Simulation summary

fluorite PtAl2(110) with a flat, clean surface, 148 Å² surface cell by PBEsol + SOC + Boltzmann transport (remark: the same calculation in r2SCAN missed its lab check on pure metals) -> 1 - p (0 for a specular surface) 0.342, resistivity increase due to surface scattering times film thickness, per surface, for thick films, averaged over the direction of current flow 5.29 μΩ cm nm, excess resistivity × film thickness per surface, thick-film limit, for current flow along [1-10] 3.96 μΩ cm nm, excess resistivity × film thickness per surface, thick-film limit, for current flow along [001] 6.62 μΩ cm nm, diffuse scattering fraction 1 - p before relaxation (0 for specular scattering) 0.280, slope of film resistivity versus inverse thickness per surface, thick-film limit, if surface scattering were fully diffuse 15.44 μΩ cm nm